DFT-HSE06 predicts that YGa6 (space group P4/nbm) (relaxed using the r2SCAN functional) has a mean Fermi velocity of 11.9 ×10⁵ m/s.
r²SCAN-D4//ωB97X-D3(BJ) predicts that the gas-phase reaction HN(CH3)2 + cyclo[OSiH2OSiH2] → CH3N(CH3)SiH2OSiH2OH (second reactant: a molecular model of a siloxane ring of two Si; surface modeled: silica) (remark: not checked against measurements) has an activation enthalpy at 298 K (from separated reactants, singlet path) of -2.3 kJ/mol.
DFT-r2SCAN gives B-doped wurtzite AlN with B on 16.7% of cation sites ((0001)-oriented film at -3% biaxial strain, single Al40B8N48 special quasirandom structure, monodomain) (remark: not checked against measurements; linear only in small strains) a piezoelectric constant e31 of -0.77 C/m², a piezoelectric constant e15 of -0.46 C/m² and a piezoelectric constant e31,f of a clamped film of -0.71 C/m².
ωB97M-V/SMD//B3LYP-D4 gives the aqueous cleavage of the Ti-O bond of Ti(OH)3-OSi(OH)3 (a cluster model of a silicate of Ti) by acid hydrolysis with H3O⁺ (with 3 extra water molecules treated explicitly, 1 mol L⁻¹ etchant, via hydrolysis) (remark: this method missed its lab check; the metal has fewer neighbors than in many solids, so may react far more easily than its film; the metal may hold too few waters; ωB97M-V's barriers on metals are below measured ones; forms with a further bridge, which can be much lower, were left out) a Gibbs energy barrier at 25 °C (largest rise from the reactants or any minimum reached first) of 32.3 kJ/mol and a log10 of the Eyring rate per bond in s⁻¹ (25 °C, 1 mol/L of etchant) of 7.1.
HSE06 (relaxed in HSE06) predicts that an O vacancy holding one H in amorphous In-Ga-Zn oxide (In:Ga:Zn = 2:1:1) (remark: a learned potential made the glass; not checked against measurements) has a standard deviation over sites of the lowest single-hop barrier (charge +1, from H on metal to a hydroxyl) of 0.29 eV and a standard deviation over sites of the lowest single-hop barrier (charge +1, H moves among the metals) of 0.55 eV.
RPBE//rev-vdW-DF2 gives SiCl3* dissociation to SiCl2* + Cl* at the (111) surface of nickel an activation barrier from the adsorbed reactant of 0.06 eV.
transition-state theory with Eckart tunneling on ωB97M-V//ωB97X-D3(BJ) gives the gas-phase abstraction Cu(iPr-amd) + CH3 → Cu(CH3CH(CH2)NC(CH3)NCH(CH3)CH3) + CH4 (iPr-amd: N,N'-diisopropylacetamidinate) (remark: not checked against measurements; the pair may be trapped as a complex) a log10 of the reaction probability per collision (100 °C, high-pressure limit) of -9.5, a log10 of the reaction probability per collision (200 °C, high-pressure limit) of -8.8, a log10 of the reaction probability per collision (300 °C, high-pressure limit) of -8.2 and a log10 of the reaction probability per collision (400 °C, high-pressure limit) of -7.7.
CCSD(T)//PBE0-D3(BJ) predicts that the gas-phase reaction WF5(NiPr2) → WF5 + NiPr2 (remark: not checked against measurements) has a bond dissociation enthalpy at 298 K of 311.0 kJ/mol.
PBEsol ΔSCF on r²SCAN+rVV10 geometries predicts that a surface Mg atom (bonded to 5 O, and to Cl of the adsorbate; 0.1 Å above the adsorbate-free surface's top heavy atom; one of 4 alike) beside intact adsorbed SiCl4 on bare, unpassivated (100) MgO (coverage = 0.71/nm2) (remark: its lab check passed, but had no case like this; a bond of the surface opens) has a core-level Mg 2p3/2 binding-energy shift (relative to the substrate's own line) of 0.85 eV.
DFT-PBEsol predicts that one Ru ad-atom on Ru(0001) covered by 1.0 ML of pseudomorphic Al (remark: not checked against measurements; the added element's arrangement is assumed) has a hopping diffusion barrier in the easiest direction of 0.349 eV.
r²SCAN+rVV10 gives a shorted capacitor of wurtzite AlN (0001) between NiAl(110) electrodes (8 cation planes thick, CsCl-type NiAl strained to fit the film, abrupt single-domain model, at the interface that the polarization points away from) (remark: not checked against measurements; the electrode is strained by up to 6.0%) an areal density of contacts from the film's N to the electrode's Al of 9.6 per nm², a shortest length of contacts from the film's N to the electrode's Al of 1.95 Å, a mean length of contacts from the film's N to the electrode's Al of 2.01 Å, an areal density of contacts from the film's N to the electrode's Ni of 2.4 per nm², a shortest length of contacts from the film's N to the electrode's Ni of 2.20 Å and a mean length of contacts from the film's N to the electrode's Ni of 2.20 Å.
rev-vdW-DF2 predicts that the reaction Al(CH3)3* + ScI3* → Al(CH3)3I* + ScI2* on Al/Sc-terminated Al3Sc(111) (remark: this method missed its lab check; the saddle is only one stage's, and another may be higher; DFT didn't follow the whole path; the top lies below the separated reactants or products) has an activation barrier from the separately adsorbed reactants of 0.76 eV.